Q: What does PBEsol give for rhombohedral lithium bismuthate (LiBiO₃) in R3c, rhombohedral (in the unit cell of LiNbO₃) (remark: doubtful)?
A: The one-third of the trace of the high-frequency dielectric tensor is 6.345 and the static refractive index n(0) averaged over directions is 2.519.

Task: estimate the PET-OMat-S (machine-learned potential) result for rhombohedral intermetallic Sc₃Fe₂Ru₆Ni in R3̄m, rhombohedral.
Answer: E_f -0.16 eV/atom

Q: What does SevenNet-l3i5 (machine-learned potential) give for Cd5SeTe4 in I-4m2?
A: The atomic volume is 35.0 Å³/atom.

Task: estimate the optPBE-vdW result for tetragonal indium aluminum selenide (InAlSe₂) in P4/mmm, tetragonal.
Answer: E_f -0.42 eV/atom

Q: What does r²SCAN give for rhombohedral scandium aluminum nitride (ScAl₃N₄) in R3m, rhombohedral (remark: doubtful)?
A: The harmonic average of the effective mass of holes over crystal directions is 1.032 m0.

Q: What does HSE06+D3 give for trigonal zirconium tin sulfide (Zr₂SnS₆) in P3̄m1, trigonal (-1.2% equibiaxial strain in (0001))?
A: The atomic volume is 22.8 Å³/atom.

Task: estimate the r2SCAN+rVV10 result for alpha-magnesium chloride.
Answer: calculated E_gap 6.28 eV
In experiments on MgCl2 (R-3m), the band gap is 9.2 eV.

Q: What does rVV10 give for triclinic C₄H₁₀O in P1, triclinic (P = 6 GPa)?
A: The lowest Γ-point phonon frequency excluding acoustic modes (imaginary reported as negative) is 106.4 cm⁻¹.